We ran RPBE on Li segregated at the Σ5 (310)[001] symmetric tilt grain boundary in bcc Mo (one solute atom per 0.78 nm²) (remark: the same calculation in r2SCAN missed its lab check) and found that its E_seg at the most favorable segregation site, relative to a substitutional site in bulk Mo (negative if bound) is -0.26 eV.
We ran RPBE on iron at the coincidence-lattice interface of molybdenum (110) with the titanium-terminated (111) face of TiN (one solute atom per 0.98 nm², matched at 14:13 surface cells, rotated by 0.8°, TiN strained by 0.2% and -2.7%) (remark: not checked against measurements; an idealized interface, with no sites tried inside the TiN) and found that its E_seg at the most favorable segregation site, relative to a substitutional site in bulk Mo (negative if bound) is -0.17 eV.